amorphous In-Ga-Zn oxide (In:Ga:Zn = 3:1:2), Ga atom (bonded to 4 O; 2.59 Å from the defect) at an O vacancy (charge +2; the missing O was bonded to 2 In and 1 Ga; nearest metals In at 2.3 Å, In at 2.4 Å, Ga at 2.6 Å, Zn at 3.4 Å and Ga at 3.5 Å) | LAK on r²SCAN geometries (remark: such values missed their lab check; a learned potential made the glass) | ⁷¹Ga C_Q: -18.9 MHz
wz-AlN:Mg,Ti with 16.7% Mg and 16.7% Ti as percentages of all cation sites, stress-free, one quasi-random Al32Mg8Ti8N48 cell, single domain | DFT (LDA) (remark: not checked against measurements) | e33 piezoelectric coefficient: 2.11 C/m² | e31 piezoelectric coefficient: -0.66 C/m² | e15 piezoelectric coefficient: -0.27 C/m² | e31,f: -1.77 C/m²
gas-phase reaction AlF → Al + F | a collision-limit estimate on ωB97M(2)//PBE0-D3(BJ) (remark: not checked against measurements) | upper bound on log10(k∞/s⁻¹) at 200 °C: -58.7 | upper bound on log10(k∞/s⁻¹) at 300 °C: -45.7 | upper bound on log10(k∞/s⁻¹) at 400 °C: -36.5
borophosphosilicate glass with a 3:2:14 molar ratio of boron to phosphorus to silicon (model composition Si28B6P4O75), one NH3 molecule, at one cell's lowest site, centred 2.17 Å from the nearest atom of the undisturbed glass, closest contact N to B 1.67 Å | rev-vdW-DF2 on r²SCAN+rVV10 geometries (remark: not checked against measurements; the glass is a bond-switching model) | incorporation energy relative to the isolated gas species (negative if bound): -1.03 eV
isolated neutral Zr–Ta atom pair, lowest electronic state found, relative to the separate atoms | scalar-relativistic Hartree-Fock (remark: not checked against measurements; lacks spin-orbit coupling, which matters here) | interaction energy at a separation of 1.1 Å: 140.1 eV | interaction energy at a separation of 1.2 Å: 88.92 eV | interaction energy at a separation of 1.3 Å: 56.33 eV | interaction energy at a separation of 1.4 Å: 35.57 eV | interaction energy at a separation of 1.5 Å: 22.26 eV | interaction energy at a separation of 1.6 Å: 13.48 eV
beta-Ga2O3 (space group C2/m), Nb on Ga's site, octahedral Ga site, charge +2 | DFT-PBEsol | on-site spring constant k_min of niobium in the most compliant direction: 23.5 eV/Å² | intermediate principal on-site spring constant k_mid of niobium: 27.3 eV/Å² | largest eigenvalue of the on-site force-constant matrix of Nb: 33.6 eV/Å²
isolated neutral K–Co atom pair, lowest electronic state found, spin-unrestricted | scalar-relativistic LDA (remark: unlike r2SCAN's) | difference between the numbers of majority- and minority-spin electrons at 0.5 Å: 0.00 | difference between the numbers of majority- and minority-spin electrons at 1.6 Å: 0.00
gaseous MoI3 | r²SCAN-D4//PBE0-D3(BJ) | energy of the BS doublet above the quartet: 53.2 kJ mol⁻¹
amorphous SiO2 capped with amorphous HfO2, Hf atom (bonded to 6 O at 2.06 to 2.29 Å; 0.0 Å from the defect's centre; 2.0 Å into the amorphous HfO2 from the interface) at a regular Hf atom (as a self-trapping site) (charge -1; spin moment 1 μB; 2.0 Å into the amorphous HfO2 from the interface) in a stack | DFT-HSE06 (remark: one small model of the interface; includes a wider rearrangement of the stack) | q_IAO(Hf) in the ground state: 1.38 e
substitutional Ag on Cu sites at the θ-CuAl2 (101)[010] symmetric tilt boundary, 1.08 solute atoms per nm² | LAK + Landauer transport (remark: the same calculation in r2SCAN missed its lab check on pure metals' clean boundaries; a lower structure of the clean boundary exists; may not be converged) | change in specific resistance relative to the clean grain boundary: -0.006 fΩ m² | resistance-area product: 0.671 fΩ m² | average electron reflection coefficient: 39.1 % | Landauer G/A: 0.5827 ×10¹⁵ S/m²
w-aluminium nitride, Os-for-Al substitution (Os_Al), in its lowest form at each charge | DFT-HSE06 (remark: not checked against measurements) | P_min (q = 0), lowest principal value of the elastic dipole tensor P_ij (P > 0 for expansion): -0.6 eV | P_2 (q = 0), elastic dipole tensor eigenvalue with P_1 ≤ P_2 ≤ P_3 (positive for expansion): 6.7 eV | P_1 in the 0 charge state (elastic dipole principal values ordered P_1 ≥ P_2 ≥ P_3, positive for dilatation of the crystal): 12.5 eV
V (vanadium metal) (space group Im-3m), (112) coherent twin boundary, after sliding sideways from the ideal structure, under 2% compressive biaxial strain in the plane | RPBE on r²SCAN geometries (remark: not checked against measurements) | planar fault energy: 235 mJ/m²
A15 Mo3Ir, r2SCAN structure | LAK (remark: the lattice has imaginary phonons at 295 K in one or more functionals) | specific Sharvin conductance, (001) plane: 0.686 ×10¹⁵ S/m² | specific Sharvin conductance, (110) plane: 0.746 ×10¹⁵ S/m² | specific Sharvin conductance, (111) plane: 0.779 ×10¹⁵ S/m²
one In atom on free-standing graphene with a hexavacancy (one ring removed) | HSE06+rVV10 on r²SCAN+rVV10 geometries (remark: the same calculation in r2SCAN+rVV10 missed its lab check) | adsorption energy at the most stable site, relative to the isolated atom (positive = bound): 5.35 eV | most favourable site energy, adatom on the perfect sheet taken as zero: -4.41 eV
hydroxylated α-Al2O3 (0001) facet with bridge-bonded OH at a surface concentration of 15.3/nm², surface O atom (bonded to 2 Al, and to B of the adsorbate; accepting an H bond from O; 0.1 Å above the adsorbate-free surface's top heavy atom) beside the adsorbed product of the step O-H* + B2H6 → O-B2H5* + H2, coverage 0.73 per nm² | HSE06 ΔSCF on r²SCAN+rVV10 geometries (remark: its lab check passed, but had no case like this; the product may have lower forms) | O 1s XPS binding energy referred to the vacuum level of the surface before adsorption and calibrated to a single measured peak: 535.50 eV | E_B(O 1s) − E_B(substrate O 1s): 1.34 eV
single Mo adatom on monolayer MoS2 | r²SCAN+rVV10 (remark: this method missed its lab check on barriers; functionals disagree on its spin) | lowest hopping diffusion barrier: 0.182 eV
low-density non-crystalline InGaZnO4 (mass density 5.24 g/cm³), In atom (bonded to 5 O; 3.57 Å from the defect) at an O vacancy holding one H (charge +1; as H on metal; the missing O was bonded to 2 In and 2 Zn; nearest metals In at 2.2 Å, Zn at 2.3 Å, Zn at 3.2 Å, In at 3.3 Å and Ga at 3.5 Å) | DFT-r2SCAN (remark: not checked against measurements; a learned potential made the glass; includes a lasting rearrangement of the glass; without the cell's charged background, about 0.2 eV higher per unit of positive charge; with the core hole its sign may differ) | initial-state indium 1s core-electron binding energy minus its mean value in the film without defects: 0.03 eV | initial-state chemical shift of the In 1s XPS binding energy from the same atom's defect-free value: 0.19 eV
polar orthorhombic (space group No. 29) ZrO2 co-substituted with Gd (12.5% of cation sites) and Ge (6.25% of cation sites) plus compensating O-site vacancies (3.12% of O sites), stress-free, one quasi-random Zr26Gd4Ge2O62 cell, single domain, axis 1 the long one and 3 along the polarization as counted from fluorite | DFT-HSE06 (remark: not checked against measurements; the polar phase is strongly distorted) | piezoelectric coefficient d31: 2.6 pm/V | piezoelectric coefficient d32: -2.0 pm/V | piezoelectric coefficient d15: 1.2 pm/V | piezoelectric coefficient d24: 12.9 pm/V
a-InZnO (In:Zn = 1:5), Zn atom (bonded to 4 O; to 5 O without the defect; 2.36 Å from the defect) at an O vacancy holding one H (charge -1; as H on metal; the missing O was bonded to 4 Zn; nearest metals Zn at 1.8 Å, Zn at 1.9 Å, Zn at 2.4 Å, Zn at 2.6 Å and Zn at 3.2 Å) | DFT-r2SCAN (remark: such values missed their lab check; a learned potential made the glass; it may ionize in a larger cell; metals trap two of the electrons, and in HSE06 such forms are almost never as stable as charge +1) | QCC C_Q for Zn-67: -17.7 MHz | quadrupolar asymmetry: 0.41
silicon-doped Hf0.5Zr0.5O2, antipolar orthorhombic phase (Pbca), dopant concentration 6.25% of cation sites, clamped to the polar phase's (111) plane at -3% biaxial strain, in its own lowest orientation, one quasi-random Hf15Zr15Si2O64 cell | r²SCAN+rVV10 | effective coordination number (ECN) of Si: 5.1 | mean bond length around Si: 1.792 Å | effective coordination number (ECN) of Hf: 6.7 | mean bond length around Hf: 2.114 Å | effective coordination number (ECN) of Zr: 6.7 | mean bond length around Zr: 2.125 Å
the aqueous cleavage of the Si-Si bond of Si(AsH2)(SiH3)(OH)-SiH3 (a cluster model of silicon with arsenic) by HF, 3 further explicit waters, etchant at 1 mol/L, an alternative to the lowest path found, associative path | LC-ωPBE-D3(BJ)/SMD//B3LYP-D4 (remark: this method missed its lab check) | Gibbs energy of activation at 25 °C taken as the largest increase from the reactants or any preceding minimum: 113.6 kJ mol⁻¹
breaking of the Si–N bond by aqueous H3PO4 in a Si(OSiH3)2(OH)-NHSiH3 cluster representing silicon oxynitride, 3 further explicit waters, etchant at 1 mol/L, associative path | ωB97M-V/SMD//B3LYP-D4 (remark: this method missed its lab check; the change with temperature is unreliable; ωB97M-V's Si-N barriers are far below those from measured etch rates) | Gibbs energy of activation at 80 °C taken as the largest increase from the reactants or any preceding minimum: 51.3 kJ mol⁻¹ | log10(k_Eyring/s⁻¹) per bond at 80 °C with 1 mol/L etchant: 5.3 | Gibbs energy of activation at 160 °C taken as the largest increase from the reactants or any preceding minimum: 68.0 kJ mol⁻¹ | log10(k_Eyring/s⁻¹) per bond at 160 °C with 1 mol/L etchant: 4.8
In-N bond breaking by OH⁻(aq) in InN modeled as an In(OH)2(H2O)-NH2 cluster, 3 further explicit waters, etchant at 1 mol/L, hydrolysis | ωB97M-V/SMD//B3LYP-D4 (remark: this method missed its lab check; includes the metal's uptake of water; the metal may hold too few waters) | ΔG of the reactant complex vs. separated reactants (25 °C): -24.2 kJ mol⁻¹ | ΔG‡ (In–N cleavage, 25 °C, vs. separated reactants): 3.8 kJ mol⁻¹ | relative free energy of the product complex (PC) at 25 °C, with the sum of the isolated reactants set to zero: 0.7 kJ mol⁻¹
Si2N2O (space group Cmc21), vacancy of N next to a vacancy of Si, charge 0, spin 1/2, about C1 symmetry, nucleus: Si with 2 O at 1.64 to 1.66 Å and 2 N at 1.76 to 1.80 Å, part of the defect, 3.3 Å from the atom with the most spin | PBEsol on HSE06 geometries (remark: the isotropic part lacks core polarization) | ²⁹Si a_iso: 0.39 MHz | ²⁹Si dipolar hyperfine coupling T (A∥ = a_iso + 2T): -0.31 MHz
RuAl (space group Pm-3m), Nb on Al's site at the top of the slip by [001] on (110) | DFT-r2SCAN (remark: this method probably overstates the magnetism) | Q_Bader(Nb), site nearest the fault plane: 1.29 e | d_NN(Nb), site closest to fault plane: 2.491 Å | Bader charge on Nb in the bulk-like region far from the fault: 1.37 e | nearest-neighbor distance of Nb far from the fault: 2.62 Å
B1 TaC (001)–FCC Cu (111) contact, listed from the bottom up, matched at 5:9 surface cells, strained by up to 1%, each crystal's close-packed rows turned from the last one's by 16° | r²SCAN + Landauer transport (remark: this method missed its lab check on sharp joins of pure metals; an idealized interface) | resistance-area product: 1.37 fΩ m² | mode-averaged reflection probability of electrons injected from the bottom TaC electrode: 54.7 % | ⟨R⟩ for electrons impinging from the top Cu lead: 61.8 % | Landauer G/A: 0.4256 ×10¹⁵ S/m²
initially bare Ge(100), with buckled dimers (p(2×2)), after adsorbing 3.1 N per nm², removal of one surface atom as Ge(g), 1.28 nm² cell | RPBE//r²SCAN+rVV10 (remark: not checked against measurements; a rebuilt layer, which a real surface needn't reach; an upper bound) | E_removal (easiest site found, any ligands from the surface): 4.04 eV
the reaction Mo((CH3)3CN)2(N(CH3)2)2* → Mo((CH3)3CN)2(N(CH3)2)* + N(CH3)2* on Si-terminated tetragonal MoSi2(112) precovered with 15.7 Si per nm², 1.65 nm² cell | harmonic transition-state theory on rev-vdW-DF2 (remark: this method missed its lab check on clean surfaces' barriers; the surface itself rearranges; the layer rearranges into a lower form than its reference; the search may have missed a lower arrangement of the layer; the layer is metastable; may be too fast, as any rise to the separated fragments isn't counted) | log10 k_fwd (s⁻¹) at 200 °C: 9.5 | log10 k_fwd (s⁻¹) at 300 °C: 10.0 | log10 k_fwd (s⁻¹) at 400 °C: 10.4 | log10 of the reactive sticking coefficient at 300 °C: 0.0
gas-phase dissociative electron attachment e⁻ + Si(nPr)(OMe)2 → Si(nPr)(OMe) + OCH3⁻ | r²SCAN-D4//ωB97X-D3(BJ) (remark: not checked against measurements) | thermochemical threshold E_th(0 K): 2.05 eV
a-SiCN:H (39 at.% H, Si36N22C28H54), reaction Si-C + NH3 → Si-NH2 + H-C of one molecule with one Si-C bond, at one 1.89 Å bond picked for a low product, with the attacked Si bonded to 1 H, 1 N and 2 C, and the leaving C to 1 H and 3 Si at angles of 90°, 110° and 146° to the bond | rev-vdW-DF2 on r²SCAN+rVV10 geometries (remark: barely checked against measurements; the glass is a bond-switching model; probably about 0.2 eV too low, to judge by coupled cluster on molecules) | transition state energy E_TS (referenced to the free gas and pristine glass): 1.48 eV | transition-state energy above the molecule's lowest state beside the bond: 1.93 eV
anatase TiO2:Y (2 Y replacing Ti, 1 O vacancy, 8-formula-unit cell), lowest arrangement found, stress-free, space group P1, the ideal anatase cell's axes a ≤ b | DFT-PBEsol (remark: the same calculation in PBEsol on the r2SCAN+rVV10 structure missed its lab check; the anatase cell is probably only metastable; the anatase cell is partly reconstructed) | high-frequency dielectric constant along a: 5.18 | high-frequency dielectric constant along b: 4.99 | electronic (ion-clamped) permittivity along c: 5.16
a-SiO2 slab with 4.1 surface OH per nm², reaction [C2H3O2]* + Mo(NtBu)2(NMe2)2 → NMe2* + [C2H3O2]Mo(NtBu)2(NMe2) (Mo(NtBu)2(NMe2)2 = bis(tert-butylimido)bis(dimethylamido)molybdenum) at a full inhibitor layer of acetic acid (bound by AcOH + OH* → C2H3O2* + H2O; 3.4 per nm²), less one molecule per cell,, 1.45 nm² cell | HSE06-D3(BJ)//r²SCAN+rVV10 (remark: not checked against measurements; an unconfirmed saddle; one patch of a glass that a learned potential made; the slab has a lower form) | ΔE‡ relative to the separated reactants: 0.07 eV | activation barrier relative to the adsorbed state: 1.09 eV